HSE gives SrYPdSe3 [Cmcm] a calculated bandgap of 0.00 eV. r2SCAN+rVV10 predicts that Cs2(OH)Br [P21/m] has a calculated bandgap of 3.99 eV. HSE predicts that rhombohedral ordered ScTe₀.₅Se₀.₅ [R-3m] has a calculated bandgap of 0.00 eV. HSE gives high-pressure clinoenstatite (magnesium metasilicate) [C2/c] a calculated bandgap of 6.64 eV. Experimentally, MgSiO3 (enstatite, Pbca) has a band gap of 8.8 eV (300 K, normal-incidence specular reflectance). HSE predicts that MoFe2Ge3 [Pmc21] has a calculated bandgap of 0.00 eV. r²SCAN predicts that monoclinic CeNa₃S₆Sb₂ [C2/m] has a calculated bandgap of 0.93 eV. HSE predicts that Na5SbS4Br2 [Amm2] has a calculated bandgap of 3.37 eV. HSE predicts that C7H7BrSe [Pna21] has a calculated bandgap of 3.95 eV. HSE gives orthorhombic CaLi₂Nb₂O₇ [Imm2] a calculated bandgap of 3.77 eV. r²SCAN predicts that trigonal HgO₆TeZr [P-31c] has a calculated bandgap of 1.86 eV. HSE predicts that orthorhombic KNbO₆W [Ima2] has a calculated bandgap of 4.67 eV. HSE gives monoclinic Br₆IrRh [C2] a calculated bandgap of 2.32 eV. HSE gives tetragonal CoIr₆Mn [P4/mmm] a calculated bandgap of 0.00 eV. HSE predicts that monoclinic Na₃Pu₂S₆Y [C2/m] has a calculated bandgap of 2.01 eV. r²SCAN gives rhombohedral H₆Li₄Rh [R-3c] a calculated bandgap of 0.00 eV. r²SCAN gives HfTi3Ru4 [Pmmm] a calculated bandgap of 0.00 eV. r2SCAN+rVV10 predicts that triclinic C₉H₁₇NO₂ [P-1] has a calculated bandgap of 5.40 eV. HSE gives monoclinic KO₃PtSr [C2/m] a calculated bandgap of 0.00 eV. HSE predicts that orthorhombic Cs₂FeO₄ (cesium ferrate) [Pnma] has a calculated bandgap of 3.49 eV. r2SCAN+U predicts that monoclinic CaMn₃O₁₃P₃ [P2₁/m] has a calculated bandgap of 0.78 eV. r²SCAN predicts that orthorhombic CoTi₃ [Pnma] has a calculated bandgap of 0.00 eV. Experimentally, CoTi3 (phase not stated) has a band gap of 0 eV (a metal, no gap). r²SCAN predicts that rhombohedral CaIn₄La₂Sr [R-3m] has a calculated bandgap of 0.00 eV. r2SCAN+U predicts that SrNiF5 [P21/c] has a calculated bandgap of 2.14 eV. r2SCAN+rVV10 gives rhombohedral AmSe₂Tl [R-3m] a calculated bandgap of 0.00 eV.